Simulation summary

Task: estimate the transition-state theory on r2SCAN+rVV10 result for the reaction Si-O + H2O → Si-OH + H-O of one molecule with one Si-O bond in Si₂N₂O glass (scission of a representative 1.61 Å bond, with 3 O and 1 N around the attacked silicon and 2 Si subtending 122° at the leaving oxygen) (remark: not checked against measurements; a learned potential made the glass; the attacked bond doesn't fully break; no tunnelling or back reaction).
Answer: log10 of the pre-exponential factor in s⁻¹ at 900 °C, including the zero-point contribution 13.0

Task: estimate the transition-state theory on r2SCAN+rVV10 result for the reaction Si-C + HF → Si-F + H-C of one molecule with one Si-C bond in Si₃₆N₂₂C₂₈H₅₄ model of a-SiCN:H at 39 at% H (local environment of one typical 1.91 Å bond: 1 N and 3 C around the attacked Si, 4 Si around the leaving C, whose remaining bonds make 99°, 102° and 108° with that bond) (remark: not checked against measurements; the glass is a bond-switching model; no tunnelling or back reaction).
Answer: log10 of the pre-exponential factor in s⁻¹ at 900 °C, including the zero-point contribution 13.0

Task: estimate the transition-state theory on r2SCAN+rVV10 result for the reaction Si-C + NH3 → Si-NH2 + H-C of one molecule with one Si-C bond in hydrogen-free silicon oxycarbide glass with 9 atomic percent carbon (simulated as Si₄₂C₁₀O₆₄) (cleavage of one 2.05 Å bond chosen for a low-lying transition state, between an attacked Si bonded to 2 O and 2 C and a leaving C bonded to 4 Si at 100°, 101° and 113° to the cleaved bond) (remark: not checked against measurements; the glass is a bond-switching model; no tunnelling or back reaction).
Answer: log10 of the pre-exponential factor in s⁻¹ at 25 °C, including the zero-point contribution 14.3, base-10 logarithm of the unimolecular rate constant in s⁻¹ for reaction of the pre-reactive complex at 400 °C 6.1, base-10 logarithm of the per-bond reaction rate in s⁻¹ under equilibrium with the gas phase (p = 1 bar, T = 400 °C) 2.2, log10 of the pre-exponential factor in s⁻¹ at 400 °C, including the zero-point contribution 13.2, base-10 logarithm of the unimolecular rate constant in s⁻¹ for reaction of the pre-reactive complex at 900 °C 8.8 and base-10 logarithm of the per-bond reaction rate in s⁻¹ under equilibrium with the gas phase (p = 1 bar, T = 900 °C) 3.2

Q: What does transition-state theory on r2SCAN+rVV10 give for the reaction Si-O + HCl → Si-Cl + H-O of one molecule with one Si-O bond in FSG dielectric (SiOF) with [F] = 7 at.% (Si₃₆F₈O₆₈) (one bond selected for low ETS, r = 1.63 Å, CN(attacked Si) = 4 O, CN(leaving O) = 2 Si, θ(Si–O–Si) = 132°) (remark: not checked against measurements; the glass is a bond-switching model; the highest of 2 saddles; rough, as the saddle's unstable mode wasn't resolved; no tunnelling or back reaction)?
A: The log10 of the pre-exponential factor in s⁻¹ at 25 °C, including the zero-point contribution is 9.5, the base-10 logarithm of the unimolecular rate constant in s⁻¹ for reaction of the pre-reactive complex at 400 °C is 0.4, the base-10 logarithm of the per-bond reaction rate in s⁻¹ under equilibrium with the gas phase (p = 1 bar, T = 400 °C) is -2.2, the log10 of the pre-exponential factor in s⁻¹ at 400 °C, including the zero-point contribution is 10.2, the base-10 logarithm of the unimolecular rate constant in s⁻¹ for reaction of the pre-reactive complex at 900 °C is 4.8 and the base-10 logarithm of the per-bond reaction rate in s⁻¹ under equilibrium with the gas phase (p = 1 bar, T = 900 °C) is 1.0.

Q: What does transition-state theory on r2SCAN+rVV10 give for the reaction Si-O + H2O → Si-OH + H-O of one molecule with one Si-O bond in P2O5-SiO2 glass with an atomic ratio Si:P of 8:1 (model composition Si₃₂P₄O₇₄) (one bond selected for low ETS, r = 1.62 Å, CN(attacked Si) = 4 O, CN(leaving O) = 2 Si, θ(Si–O–Si) = 132°) (remark: not checked against measurements; the glass is a bond-switching model; no tunnelling or back reaction)?
A: The log10 of the pre-exponential factor in s⁻¹ at 25 °C, including the zero-point contribution is 14.9, the base-10 logarithm of the unimolecular rate constant in s⁻¹ for reaction of the pre-reactive complex at 400 °C is 7.6, the base-10 logarithm of the per-bond reaction rate in s⁻¹ under equilibrium with the gas phase (p = 1 bar, T = 400 °C) is 3.4, the log10 of the pre-exponential factor in s⁻¹ at 400 °C, including the zero-point contribution is 13.8, the base-10 logarithm of the unimolecular rate constant in s⁻¹ for reaction of the pre-reactive complex at 900 °C is 9.9 and the base-10 logarithm of the per-bond reaction rate in s⁻¹ under equilibrium with the gas phase (p = 1 bar, T = 900 °C) is 4.1.

Task: estimate the transition-state theory on r2SCAN+rVV10 result for the reaction Si-N + H2O → Si-OH + H-N of one molecule with one Si-N bond in hydrogenated silicon-rich silicon nitride (SRN, a-SiN:H, H atomic fraction 13%) represented by Si₅₂N₅₆H₁₆ (single typical site: bond length 1.71 Å, Si under attack with 4 N neighbors, departing N with 3 Si neighbors and angles to the bond of 105° and 117°) (remark: not checked against measurements; the glass is a bond-switching model; the attacked bond doesn't fully break; no tunnelling or back reaction).
Answer: log10 of the pre-exponential factor in s⁻¹ at 900 °C, including the zero-point contribution 11.7

Q: What does transition-state theory on r2SCAN+rVV10 give for the reaction Si-O + NH3 → Si-NH2 + H-O of one molecule with one Si-O bond in porous OSG low-k dielectric (SiCOH) with Si:CH3 = 3:2 (represented by Si₂₇C₁₈O₄₅H₅₄) (scission of a representative 1.62 Å bond, with 3 O and 1 C around the attacked silicon and 2 Si subtending 141° at the leaving oxygen) (remark: not checked against measurements; the glass is a bond-switching model; no tunnelling or back reaction)?
A: The log10 of the pre-exponential factor in s⁻¹ at 900 °C, including the zero-point contribution is 10.9.

Q: What does transition-state theory on r2SCAN+rVV10 give for the reaction Si-O + NH3 → Si-NH2 + H-O of one molecule with one Si-O bond in MgSiO₃ glass (at one 1.65 Å bond of the attacked SiO4 unit, selected for low transition-state energy, the leaving O bound to 1 Si and 2 Mg at 93° and 113° from the bond) (remark: not checked against measurements; a learned potential made the glass; other bonds change too; the highest of 2 saddles; includes the molecule's move from another atom, where it may react more easily; rough, as the saddle's unstable mode wasn't resolved; no tunnelling or back reaction)?
A: The log10 of the pre-exponential factor in s⁻¹ at 25 °C, including the zero-point contribution is 12.8, the log10 of the pre-exponential factor in s⁻¹ at 400 °C, including the zero-point contribution is 12.7 and the log10 of the pre-exponential factor in s⁻¹ at 900 °C, including the zero-point contribution is 12.7.

Task: estimate the transition-state theory on r2SCAN+rVV10 result for the reaction Si-N + H2O → Si-OH + H-N of one molecule with one Si-N bond in amorphous SiN:H network in which H makes up 20% of the atoms (Si₄₄N₆₂H₂₆ cell) (at one 1.79 Å bond picked for a low transition state and for a low product, with the attacked Si bonded to 1 H and 3 N, and the leaving N to 1 H and 2 Si at angles of 109° and 136° to the bond) (remark: not checked against measurements; the glass is a bond-switching model; no tunnelling or back reaction).
Answer: log10 of the pre-exponential factor in s⁻¹ at 25 °C, including the zero-point contribution 13.5, base-10 logarithm of the unimolecular rate constant in s⁻¹ for reaction of the pre-reactive complex at 400 °C 8.0, log10 of the pre-exponential factor in s⁻¹ at 400 °C, including the zero-point contribution 12.8, base-10 logarithm of the unimolecular rate constant in s⁻¹ for reaction of the pre-reactive complex at 900 °C 9.8 and log10 of the pre-exponential factor in s⁻¹ at 900 °C, including the zero-point contribution 12.6

Q: What does transition-state theory on r2SCAN+rVV10 give for the reaction Si-Si + HCl → Si-Cl + H-Si of one molecule with one Si-Si bond in a-SiC:H with 42 at.% H (modeled as Si₄₀C₄₄H₆₀) (at one 2.49 Å bond picked for a low product, with the attacked Si bonded to 1 H, 2 C and 1 Si, and the leaving Si to 3 C and 1 Si at angles of 98°, 107° and 135° to the bond) (remark: not checked against measurements; the glass is a bond-switching model; the highest of 3 saddles; no tunnelling or back reaction)?
A: The log10 of the pre-exponential factor in s⁻¹ at 25 °C, including the zero-point contribution is 14.1, the base-10 logarithm of the unimolecular rate constant in s⁻¹ for reaction of the pre-reactive complex at 400 °C is -0.7, the base-10 logarithm of the per-bond reaction rate in s⁻¹ under equilibrium with the gas phase (p = 1 bar, T = 400 °C) is -10.8, the log10 of the pre-exponential factor in s⁻¹ at 400 °C, including the zero-point contribution is 13.4, the base-10 logarithm of the unimolecular rate constant in s⁻¹ for reaction of the pre-reactive complex at 900 °C is 5.1 and the base-10 logarithm of the per-bond reaction rate in s⁻¹ under equilibrium with the gas phase (p = 1 bar, T = 900 °C) is -3.8.

Task: estimate the transition-state theory on r2SCAN+rVV10 result for the reaction Si-CH3 + NH3 → Si-NH2 + CH4 of one molecule with one Si-CH3 bond in organosilicate glass (SiCOH) with one methyl group to each Si (modelled as Si22C22O33H66) (at one 1.84 Å bond picked as typical, with the attacked Si bonded to 3 O and 1 C, and the leaving C to 3 H and 1 Si at angles of 109°, 111° and 113° to the bond) (remark: not checked against measurements; the glass is a bond-switching model; other bonds change too; includes the molecule's move from another atom, where it may react more easily; no tunnelling or back reaction).
Answer: log10 of the pre-exponential factor in s⁻¹ at 25 °C, including the zero-point contribution 16.6, base-10 logarithm of the unimolecular rate constant in s⁻¹ for reaction of the pre-reactive complex at 400 °C 0.8, log10 of the pre-exponential factor in s⁻¹ at 400 °C, including the zero-point contribution 15.0, base-10 logarithm of the unimolecular rate constant in s⁻¹ for reaction of the pre-reactive complex at 900 °C 6.5 and log10 of the pre-exponential factor in s⁻¹ at 900 °C, including the zero-point contribution 14.6

Q: What does transition-state theory on r2SCAN+rVV10 give for the reaction Si-O + H2S → Si-SH + H-O of one molecule with one Si-O bond in SiO₂ glass (one bond selected for low ETS, r = 1.63 Å, CN(attacked Si) = 4 O, CN(leaving O) = 2 Si, θ(Si–O–Si) = 117°) (remark: not checked against measurements; a learned potential made the glass; no tunnelling or back reaction)?
A: The log10 of the pre-exponential factor in s⁻¹ at 25 °C, including the zero-point contribution is 13.9, the base-10 logarithm of the unimolecular rate constant in s⁻¹ for reaction of the pre-reactive complex at 400 °C is 2.7, the base-10 logarithm of the per-bond reaction rate in s⁻¹ under equilibrium with the gas phase (p = 1 bar, T = 400 °C) is -3.3, the log10 of the pre-exponential factor in s⁻¹ at 400 °C, including the zero-point contribution is 13.1, the base-10 logarithm of the unimolecular rate constant in s⁻¹ for reaction of the pre-reactive complex at 900 °C is 6.9 and the base-10 logarithm of the per-bond reaction rate in s⁻¹ under equilibrium with the gas phase (p = 1 bar, T = 900 °C) is 0.5.

Task: estimate the transition-state theory on r2SCAN+rVV10 result for the reaction Si-O + NH3 → Si-NH2 + H-O of one molecule with one Si-O bond in Si₃₂C₁₆O₄₈H₃₂ supercell representing OSG (SiCOH) with one CH₂ bridge per three oxygen bridges (single typical site: bond length 1.62 Å, Si under attack with 4 O neighbors, departing O with 2 Si neighbors and a bond angle of 136°) (remark: not checked against measurements; the glass is a bond-switching model; no tunnelling or back reaction).
Answer: log10 of the pre-exponential factor in s⁻¹ at 900 °C, including the zero-point contribution 13.0

Q: What does transition-state theory on r2SCAN+rVV10 give for the reaction Si-O + H2O → Si-OH + H-O of one molecule with one Si-O bond in amorphous La2Si2O7 (at one 1.61 Å bond picked for a low transition state, with the attacked Si bonded to 4 O, and the leaving O to 1 Si and 2 La at angles of 115° and 144° to the bond) (remark: not checked against measurements; a learned potential made the glass; other bonds change too; the highest of 2 saddles; includes the molecule's move from another atom, where it may react more easily; the attacked bond doesn't fully break; no tunnelling or back reaction)?
A: The log10 of the pre-exponential factor in s⁻¹ at 25 °C, including the zero-point contribution is 13.3, the log10 of the pre-exponential factor in s⁻¹ at 400 °C, including the zero-point contribution is 13.2 and the log10 of the pre-exponential factor in s⁻¹ at 900 °C, including the zero-point contribution is 13.3.

Q: What does transition-state theory on r2SCAN+rVV10 give for the reaction Sc-O + H2O → Sc-OH + H-O of one molecule with one Sc-O bond in Sc₂O₃ glass (for one 2.02 Å Sc–O bond chosen for its low-energy transition state, attacked Sc coordinated by 6 O, leaving O by 3 Sc, Sc–O–Sc angles 98° and 123° to that bond) (remark: not checked against measurements; a learned potential made the glass; other bonds change too; the attacked bond doesn't fully break; no tunnelling or back reaction)?
A: The log10 of the pre-exponential factor in s⁻¹ at 25 °C, including the zero-point contribution is 13.2, the log10 of the pre-exponential factor in s⁻¹ at 400 °C, including the zero-point contribution is 13.1 and the log10 of the pre-exponential factor in s⁻¹ at 900 °C, including the zero-point contribution is 13.0.

Task: estimate the transition-state theory on r2SCAN+rVV10 result for the reaction Si-O + H2 → Si-H + H-O of one molecule with one Si-O bond in borophosphosilicate glass with three B and two P to 14 Si (modelled as Si28B6P4O75) (at one 1.61 Å bond picked as typical, with the attacked Si bonded to 4 O, and the leaving O to 2 Si at an angle of 137° to the bond) (remark: not checked against measurements; the glass is a bond-switching model; no tunnelling or back reaction).
Answer: log10 of the pre-exponential factor in s⁻¹ at 900 °C, including the zero-point contribution 11.4

Task: estimate the transition-state theory on r2SCAN+rVV10 result for the reaction Si-CH3 + HF → Si-F + CH4 of one molecule with one Si-CH3 bond in Si₃₀C₁₀O₅₅H₃₀ supercell representing OSG (SiCOH) with 1 terminal methyl per 3 Si (one site picked for a low-lying TS, d(Si–C) = 1.83 Å, attacked Si bound to 3 O + 1 C, leaving C to 3 H + 1 Si, ∠Si–C–X = 109°, 111°, 113°) (remark: not checked against measurements; the glass is a bond-switching model; no tunnelling or back reaction).
Answer: log10 of the pre-exponential factor in s⁻¹ at 25 °C, including the zero-point contribution 13.8, base-10 logarithm of the unimolecular rate constant in s⁻¹ for reaction of the pre-reactive complex at 400 °C 1.0, base-10 logarithm of the per-bond reaction rate in s⁻¹ under equilibrium with the gas phase (p = 1 bar, T = 400 °C) -3.9, log10 of the pre-exponential factor in s⁻¹ at 400 °C, including the zero-point contribution 12.8, base-10 logarithm of the unimolecular rate constant in s⁻¹ for reaction of the pre-reactive complex at 900 °C 5.7 and base-10 logarithm of the per-bond reaction rate in s⁻¹ under equilibrium with the gas phase (p = 1 bar, T = 900 °C) 0.1

Task: estimate the transition-state theory on r2SCAN+rVV10 result for the reaction Zr-O + H2 → Zr-H + H-O of one molecule with one Zr-O bond in ZrO₂ glass (single typical site: bond length 2.13 Å, Zr under attack with 6 O neighbors, departing O with 3 Zr neighbors and angles to the bond of 110° and 143°) (remark: not checked against measurements; a learned potential made the glass; other bonds change too; the attacked bond doesn't fully break; no tunnelling or back reaction).
Answer: log10 of the pre-exponential factor in s⁻¹ at 25 °C, including the zero-point contribution 13.8, log10 of the pre-exponential factor in s⁻¹ at 400 °C, including the zero-point contribution 13.2 and log10 of the pre-exponential factor in s⁻¹ at 900 °C, including the zero-point contribution 13.0

Task: estimate the transition-state theory on r2SCAN+rVV10 result for the reaction B-N + NH3 → B-NH2 + H-N of one molecule with one B-N bond in amorphous SiBCN with 8 at.% H (Si₂₈B₂₄N₅₄C₈H₁₀ model) (at one representative 1.44 Å bond, attacked B coordinated to 2 N and 1 C, leaving N coordinated to 2 B and 1 Si at 98° and 129° to that bond) (remark: not checked against measurements; the glass is a bond-switching model; the attacked bond doesn't fully break; no tunnelling or back reaction).
Answer: log10 of the pre-exponential factor in s⁻¹ at 25 °C, including the zero-point contribution 15.1, log10 of the pre-exponential factor in s⁻¹ at 400 °C, including the zero-point contribution 14.1 and log10 of the pre-exponential factor in s⁻¹ at 900 °C, including the zero-point contribution 13.9

Task: estimate the transition-state theory on r2SCAN+rVV10 result for the reaction Si-O + HF → Si-F + H-O of one molecule with one Si-O bond in a-SiOₓ (x = 1.75, Si₄₀O₇₀ model) (single typical bond, r = 1.63 Å, nearest neighbors 3 O + 1 Si for the attacked Si and 2 Si for the leaving O, θ(Si–O–Si) = 147°) (remark: not checked against measurements; the glass is a bond-switching model; the attacked bond doesn't fully break; no tunnelling or back reaction).
Answer: log10 of the pre-exponential factor in s⁻¹ at 900 °C, including the zero-point contribution 12.3

Q: What does transition-state theory on r2SCAN+rVV10 give for the reaction Ti-O + H2O → Ti-OH + H-O of one molecule with one Ti-O bond in SrTiO₃ glass (at a representative 1.87 Å Ti–O bond, attacked Ti coordinated by 4 O, leaving O by 2 Ti and 2 Sr at 89°, 91° and 136° to the bond) (remark: not checked against measurements; a learned potential made the glass; other bonds change too; includes the molecule's move from another atom, where it may react more easily; rough, as the saddle's unstable mode wasn't resolved; leaves out any barrier to the bond's final parting; a higher saddle may lie on the way; no tunnelling or back reaction)?
A: The log10 of the pre-exponential factor in s⁻¹ at 25 °C, including the zero-point contribution is 13.9, the log10 of the pre-exponential factor in s⁻¹ at 400 °C, including the zero-point contribution is 13.3 and the log10 of the pre-exponential factor in s⁻¹ at 900 °C, including the zero-point contribution is 13.2.

Q: What does transition-state theory on r2SCAN+rVV10 give for the reaction Si-OH + H2O → Si-OH + H2O of one molecule with one Si-OH bond in amorphous SiO₂ with one OH group per six Si atoms (Si₃₆O₇₅H₆ model) (one site selected for low TS energy, d(Si–O) = 1.62 Å, ∠Si–O–H = 114°, attacked Si with 4 O neighbors, leaving O with 1 H and 1 Si) (remark: not checked against measurements; the glass is a bond-switching model; the highest of 2 saddles; no tunnelling or back reaction)?
A: The log10 of the pre-exponential factor in s⁻¹ at 25 °C, including the zero-point contribution is 13.7, the base-10 logarithm of the unimolecular rate constant in s⁻¹ for reaction of the pre-reactive complex at 400 °C is 1.7, the base-10 logarithm of the per-bond reaction rate in s⁻¹ under equilibrium with the gas phase (p = 1 bar, T = 400 °C) is -0.1, the log10 of the pre-exponential factor in s⁻¹ at 400 °C, including the zero-point contribution is 12.7, the base-10 logarithm of the unimolecular rate constant in s⁻¹ for reaction of the pre-reactive complex at 900 °C is 6.1 and the base-10 logarithm of the per-bond reaction rate in s⁻¹ under equilibrium with the gas phase (p = 1 bar, T = 900 °C) is 2.0.

Q: What does transition-state theory on r2SCAN+rVV10 give for the reaction Si-O + HF → Si-F + H-O of one molecule with one Si-O bond in borosilicate glass (Si₃₀B₈O₇₂ model, Si:B = 15:4) (one bond selected for low ETS, r = 1.63 Å, CN(attacked Si) = 4 O, CN(leaving O) = 2 Si, θ(Si–O–Si) = 133°) (remark: not checked against measurements; the glass is a bond-switching model; no tunnelling or back reaction)?
A: The log10 of the pre-exponential factor in s⁻¹ at 900 °C, including the zero-point contribution is 12.2.

Task: estimate the transition-state theory on r2SCAN+rVV10 result for the reaction Si-O + HF → Si-F + H-O of one molecule with one Si-O bond in amorphous SiOCN with 11 at.% H (Si₄₀O₄₀N₁₈C₁₀H₁₄ model) (local environment of one typical 1.66 Å bond: 2 O, 1 N and 1 C around the attacked Si, 2 Si around the departing O, with a 120° bond angle at the latter) (remark: not checked against measurements; the glass is a bond-switching model; the attacked bond doesn't fully break; no tunnelling or back reaction).
Answer: log10 of the pre-exponential factor in s⁻¹ at 25 °C, including the zero-point contribution 13.6, base-10 logarithm of the unimolecular rate constant in s⁻¹ for reaction of the pre-reactive complex at 400 °C -0.2, base-10 logarithm of the per-bond reaction rate in s⁻¹ under equilibrium with the gas phase (p = 1 bar, T = 400 °C) -3.5, log10 of the pre-exponential factor in s⁻¹ at 400 °C, including the zero-point contribution 12.8, base-10 logarithm of the unimolecular rate constant in s⁻¹ for reaction of the pre-reactive complex at 900 °C 5.1 and base-10 logarithm of the per-bond reaction rate in s⁻¹ under equilibrium with the gas phase (p = 1 bar, T = 900 °C) 0.4